Simulation summary

- vapor-phase GeH<sub>2</sub> insertion into a bond of SiHCl<sub>3</sub> producing GeH<sub>2</sub>ClSiHCl<sub>2</sub>: PW6B95-D3(BJ)//ωB97X-D3(BJ) reaction enthalpy at 298 K -142.4 kJ/mol
- non-crystalline In-Ga oxide of metal composition In:Ga = 2:1, In atom (bonded to 5 O at 2.06 to 2.24 Å) (the higher in coupling of 2 such), defect-free, quenched sample 4: LAK on r²SCAN geometries (remark: such values missed their lab check, which had only other elements; a learned potential made the glass) quadrupole coupling C_Q of ¹¹⁵In 330 MHz
- barium-doped Hf<sub>0.5</sub>Zr<sub>0.5</sub>O<sub>2</sub> in the polar Pca2_1 phase, Ba on 3.12% of cation sites with compensating V_O on 1.56% of O sites, clamped to the polar phase's (001) plane at 0% biaxial strain, in its own lowest orientation, one quasi-random Zr16Hf15BaO63 cell: r2SCAN (remark: not checked against measurements) energy relative to the polar Pca21 film 0.0 meV per formula unit
- amorphous In-Zn oxide (In:Zn = 2:1), O atom (bonded to 2 In and 2 Zn at 2.01 to 2.42 Å), defect-free, quenched sample 8: LAK on r²SCAN geometries (remark: such values missed their lab check; a learned potential made the glass) quadrupole coupling C_Q of ¹⁷O -2.38 MHz